{"formula": "biaxially strained H-covered Si(001)-(2×1), ε = −3.0%", "case": "reaction GeH4(g) + H* → GeH3* + H2(g) (exchange with a surface group; the two bonds swap partners) at a surface Si atom, lateral cell area of 2.22 nm²", "xc": "rev-vdW-DF2//r2SCAN+rVV10", "remark": "not checked against measurements; a lower path may exist", "activation barrier from the adsorbed state [eV]": 2.48, "apparent barrier referenced to separated reactants [eV]": 2.31, "energy barrier of the reverse surface reaction, from adsorbed products [eV]": 2.70, "ΔE‡_overall, largest rise from any state to a subsequent one, desorption step included [eV]": 2.48}
{"formula": "α-cristobalite SiO2(101) with 4.9 single silanols per nm²", "case": "reaction O-MoCl4* + H2 → O-MoHCl3* + HCl (co-reactant's ligand exchange; following O-H* + MoCl5 → O-MoCl4* + HCl; the grafted Mo is bonded to one O of the surface), 1.63 nm² cell", "xc": "rev-vdW-DF2//r2SCAN+rVV10", "remark": "r2SCAN+rVV10 missed its lab check on barriers", "activation barrier from the adsorbed state [eV]": 0.99, "apparent barrier referenced to separated reactants [eV]": 0.91, "energy barrier of the reverse surface reaction, from adsorbed products [eV]": 0.23, "ΔE‡_overall, largest rise from any state to a subsequent one, desorption step included [eV]": 1.03}
{"formula": "otherwise hydrogen-covered silicon (111) surface", "case": "reaction Cl* + H* → HCl(g) (recombinative desorption) at two neighbouring top atoms (Ge-Cl and Ge-H), lateral cell area of 1.15 nm²", "xc": "HSE06-D3(BJ)//r2SCAN+rVV10", "remark": "r2SCAN+rVV10 missed its lab check on barriers; a state with two lone dangling bonds may have a lower, spin-polarized form; the saddle may be that of another motion", "Ea [eV]": 2.20, "energy barrier of the reverse surface reaction, from adsorbed products [eV]": 0.03, "ΔE‡_overall, largest rise from any state to a subsequent one, desorption step included [eV]": 2.50}
{"formula": "a-Si3N4 with 4.3 NH2/nm² and 4.3 NH/nm²", "case": "reaction N-H* + Ru(dmpd)2 → N-Ru(dmpd)* + Hdmpd (Ru(dmpd)2 = bis(2,4-dimethylpentadienyl)ruthenium), slab cell with a surface area of 1.16 nm²", "xc": "rev-vdW-DF2//r2SCAN+rVV10", "remark": "r2SCAN+rVV10 missed its lab check on barriers; its edge-sharing tetrahedra may be unusually reactive; one patch of a glass that a learned potential made; the slab has a lower form", "Ea from the adsorbed state [eV]": 1.12, "transition-state energy referenced to the reactants at infinite separation [eV]": 0.37}
{"formula": "uncovered Rh(111) surface", "case": "reaction AlHMe2 → AlMe2* + H* (dissociative adsorption), lateral cell area of 0.99 nm²", "xc": "r2SCAN+rVV10", "remark": "this method missed its lab check on barriers; a higher saddle may lie on the way; r2SCAN+rVV10's magnetism here may be an artefact; the saddle covers only a later part of the step", "reaction barrier referenced to the starting point of the path [eV]": 0.04, "apparent barrier referenced to separated reactants [eV]": -3.40}